First-principles data

Ca₂MnIr₃Ge₄ (P-4m2)
functional: r2SCAN meta-GGA
number of 3d electrons per manganese atom in filled states: 5.6
band center ε_3d − E_F of occupied Mn states: -3.07 eV
number of 5d electrons per iridium atom in filled states: 8.2
band center ε_5d − E_F of occupied Ir states: -3.03 eV
number of 4s electrons per germanium atom in filled states: 1.5
band center ε_4s − E_F of occupied Ge states: -9.37 eV